Simulation summary

Formula, Symmetry, System, experiment, Theory, Remark, Result
BaCu2S2, I4/mmm, -, BaCu2S2 (phase not stated): band gap = 2.3 eV, PBEsol, -, calculated largest eigenvalue gap in the neighborhood of the Fermi level 0.339 eV; calculated energy separation between the highest filled and lowest empty states 0.339 eV
GeSnO4, C2, -, -, MACE-MPA-0 (machine-learned potential), -, formation energy -1.63 eV per atom
Sb2Te3, R-3m, "sheet, 3 layers", -, PBE+D3, -, E_vac − E_VBM 4.56 eV
Bi3SbTe6, Cm, "sheet, 2 layers", -, HSEsol, -, calculated minimum direct band gap 0.781 eV
NiCuAl, P3m1, "(11-20) surface, 5.3 Å film", -, PET-OMat-S (machine-learned potential), -, E_surf 1.57 J m-2
B2InN7Sc4, Cm, -, -, PBE, -, formation energy -0.96 eV per atom
AgAu, R-3m, "(11-20) facet, t_film = 7.3 Å", -, PW91, doubtful: it includes the strain energy of another functional's geometry, E_surf 0.90 J m-2
IrS2, Pa-3, "Fe substituting for Ir, 1 in 8", -, PBEsol, doubtful, a 5.636 Å; ⟨d⟩ from the doped site to its 6 NNs 2.238 Å; relative change in volume per atom -2.256 %
AuBiCoIn, Pmn2_1, -, -, PBEsol, -, volume 19.9 Å^3/atom
NiPd, R-3m, "(11-20) facet, t_film = 5.4 Å", -, PBE, -, E_surf 1.72 J m-2
GeN4SiSn, P2_1/m, "(010) facet, t_film = 6.3 Å", -, HSE03, -, EA 4.99 eV
CuKS2, Cmcm, "(100) facet, t_film = 13.5 Å", -, PBEsol, -, calculated band gap E_g 0.31 eV